DFT results

r2SCAN run on Li₂BrI [Cm, No. 8] finished: me* = 0.39 mₑ
rVV10 run on NaSrAs [F-43m] finished: me* = 0.16 mₑ
rVV10 run on Ag2HfCl6 [P-31m] finished: me* = 0.68 mₑ
r2SCAN run on CsPbInBrCl5 [P1] finished: me* = 1.18 mₑ
AM05 run on SnGeSeTe [R3m] (remark: doubtful: the gap is so narrow that the bands may be inverted) finished: me* = 0.15 mₑ
PBEsol run on Mg₄SiGe₃P₂As₆ [P1, No. 1] finished: me* = 0.14 mₑ
PBEsol run on BaSr₃S₂H₄ [Cm, No. 8] (remark: doubtful) finished: me* = 0.61 mₑ
AM05+U run on Au₃VSe₄ [P4̄3m, No. 215] finished: me* = 0.62 mₑ
SG4 run on FrLiZnPo₂ [I4̄m2, No. 119] finished: me* = 0.06 mₑ
r2SCAN+rVV10 run on Sc3BiS6 [P21/m] finished: me* = 1.14 mₑ
r2SCAN+D3(BJ) run on MgSn₄ZnO₆ [Cm, No. 8], 2D sheet, number of layers: 2 finished: me* = 0.87 mₑ
EV93 run on Li3AsSSe3 [Cm] (remark: doubtful) finished: me* = 1.10 mₑ
PBEsol run on Zn₂PCl [I4̄2d, No. 122] finished: me* = 0.18 mₑ
LDA run on ZnCN2 [R-3m] finished: me* = 0.64 mₑ
PBEsol run on Rb₄RhO₄ [C2/m, No. 12] (remark: doubtful) finished: me* = 3.79 mₑ
LDA run on Sn3S2Se4 [C2/m] (remark: doubtful) finished: me* = 0.26 mₑ